First-principles data

Pt3Ga (I4/mcm), (101) surface, 9.0 Å film by rev-vdW-DF2 → electronic DOS in a window of about ±0.2 eV centered on the Fermi energy 0.741 states/eV per atom
tetragonal intermetallic SrPdAuSn₂ (P4/nmm), (100) surface, 7.0 Å film by LDA → electronic DOS in a window of about ±0.2 eV centered on the Fermi energy 0.512 states/eV per atom
tetragonal intermetallic RuRhCo (I4mm), (100) surface, 9.2 Å film by HSE06 → electronic DOS in a window of about ±0.2 eV centered on the Fermi energy 0.554 states/eV per atom, spin polarisation in the vicinity of the Fermi level -4.78 %, maximum spin magnetic moment on a single atom 2.330 μB
Ba4SnP (P4/mmm) by HSE06 → electronic DOS in a window of about ±0.2 eV centered on the Fermi energy 0.512 states/eV per atom
rhombohedral VSn₂Se₆ (vanadium tin selenide) (R3̄), 2D sheet, 1 layer by HSE06+D3(BJ) (remark: not the ground state; doubtful) → electronic DOS in a window of about ±0.2 eV centered on the Fermi energy 0.249 states/eV per atom
Sr4ZnIn3 (P4/mmm), (110) surface, 8.3 Å film by LDA (remark: doubtful) → electronic DOS in a window of about ±0.2 eV centered on the Fermi energy 0.805 states/eV per atom
orthorhombic intermetallic Ru₅Pt₂ (Immm), (010) surface, 7.6 Å film by HSE06 → electronic DOS in a window of about ±0.2 eV centered on the Fermi energy 0.864 states/eV per atom
triclinic CsVS₃ (cesium vanadium sulfide) (P1̄) by LDA → electronic DOS in a window of about ±0.2 eV centered on the Fermi energy 0.472 states/eV per atom, spin polarisation in the vicinity of the Fermi level -19.01 %, maximum spin magnetic moment on a single atom 0.237 μB
Ba2As (I4/mmm) by optB88-vdW → electronic DOS in a window of about ±0.2 eV centered on the Fermi energy 0.608 states/eV per atom
tetragonal intermetallic Mg₅In₂Ga (I4/mmm) by r2SCAN → electronic DOS in a window of about ±0.2 eV centered on the Fermi energy 0.377 states/eV per atom
intermetallic Ca₂Pd₄InSn, film with its surfaces parallel to the (101̄0) planes, about 8 Å thick by PBEsol → electronic DOS in a window of about ±0.2 eV centered on the Fermi energy 0.486 states/eV per atom
monoclinic intermetallic Au₄Cu₅Zn (C2/m), (010) surface, 7.7 Å film by GAM → electronic DOS in a window of about ±0.2 eV centered on the Fermi energy 0.315 states/eV per atom
HfV2B6 (P6/mmm), (10-10) surface, 18.2 Å film by mBEEF → electronic DOS in a window of about ±0.2 eV centered on the Fermi energy 0.377 states/eV per atom
rhombohedral PS₂Ti₂ (R3̄m), 2D sheet, 1 layer by r2SCAN+D3(BJ) → electronic DOS in a window of about ±0.2 eV centered on the Fermi energy 0.465 states/eV per atom
LaAuSi (P-6m2), (11-20) surface, 6.5 Å film by r2SCAN → electronic DOS in a window of about ±0.2 eV centered on the Fermi energy 0.571 states/eV per atom
tetragonal intermetallic EuGa₄ (I4/mmm), (100) surface, 6.5 Å film by r2SCAN (remark: doubtful) → electronic DOS in a window of about ±0.2 eV centered on the Fermi energy 0.691 states/eV per atom, spin polarisation in the vicinity of the Fermi level 21.24 %
monoclinic intermetallic TiNb₁₀ (C2/m), (001) surface, 6.2 Å film by r2SCAN → electronic DOS in a window of about ±0.2 eV centered on the Fermi energy 1.100 states/eV per atom
BaMg2Ge2 (I4/mmm), (100) surface, 6.9 Å film by HSE06 → electronic DOS in a window of about ±0.2 eV centered on the Fermi energy 0.417 states/eV per atom
tetragonal intermetallic Ti₅Ru₃ (P4/mmm), (110) surface, 10.8 Å film by HISS → electronic DOS in a window of about ±0.2 eV centered on the Fermi energy 0.490 states/eV per atom
tetragonal intermetallic Mg₃HfNi₄ (P4/mmm), (110) surface, 8.7 Å film by HSE06 → electronic DOS in a window of about ±0.2 eV centered on the Fermi energy 0.400 states/eV per atom
rutile O₂W (P4₂/mnm), (101) surface, 7.1 Å film by r2SCAN → electronic DOS in a window of about ±0.2 eV centered on the Fermi energy 0.303 states/eV per atom
tetragonal intermetallic Sc₃Rh₂Al (P4/mmm) by rev-vdW-DF2 (remark: doubtful) → electronic DOS in a window of about ±0.2 eV centered on the Fermi energy 0.462 states/eV per atom
tetragonal intermetallic Rh₂AgGa₂ (P4/mbm), (100) surface, 3.5 Å film by PBEsol → electronic DOS in a window of about ±0.2 eV centered on the Fermi energy 0.466 states/eV per atom
RuCo2Ni2Al5 (Cm) by r2SCAN → electronic DOS in a window of about ±0.2 eV centered on the Fermi energy 0.238 states/eV per atom, spin polarisation in the vicinity of the Fermi level 22.13 %, maximum spin magnetic moment on a single atom 1.161 μB